Formula & Symmetry & Functional & Energy of formation [eV per atom] & experiment \\
\hline
tetragonal AsScTe & No. 129 & DFT-r2SCAN & -1.10 & - \\
tetragonal Br₄Cs₂I₂Ta & No. 139 & DFT-r2SCAN & -1.52 & - \\
MgNb2Ir3 & P4/mmm & DFT-PBEsol & -0.47 & - \\
Al2S3 & C2/m & DFT-PBEsol & -1.08 & Al2S3 (P61): formation enthalpy -172.9 kcal/mol (298 K, combustion microbomb calorimetry) \\